Crystal; Symmetry; Method; Remark; B_0 [GPa]; experiment
intermetallic BaCoZnAl; R3m, rhombohedral; SevenNet-0 (machine-learned potential); -; 49; -
NaCaLuH6; P-6; PET-OMat-S+D3(BJ) (machine-learned potential); -; 49; -
Pb4SnSTe4; I4/mmm; PET-OMAD-S (machine-learned potential); -; 41; -
platinum molybdenum selenide PtMoSe4; C2/m, monoclinic; rVV10; -; 50; -
ordered Sn1.5Si1.5N4; R3, rhombohedral; PET-OMat-S (machine-learned potential); -; 171; -
wurtzite mercury selenide; -; DFT-r2SCAN; -; 50; HgSe (F-43m): bulk modulus = 53.8 GPa
intermetallic MoW6; C2/m, monoclinic; MACE-MPA-0 (machine-learned potential); -; 359; -
intermetallic SrCa2Pd9; R-3m, rhombohedral; MACE-MPA-0 (machine-learned potential); -; 91; -
intermetallic Mo4Cu3; Fmmm, orthorhombic; EAM (force field); doubtful: it relaxed to a cell whose proportions differ from the given one's by over 8%; 151; -
BaCaPH; P63mc, hexagonal; DFT-PBEsol; -; 37; -
ordered SrAgP0.5Sb0.5; P-6m2, hexagonal; MACE-MPA-0 (machine-learned potential); -; 48; -
Cs2TeO4 (cesium tellurate); I4/mmm, tetragonal; SevenNet-0 (machine-learned potential); doubtful: it relaxed to a cell whose proportions differ from the given one's by over 8%; 24; -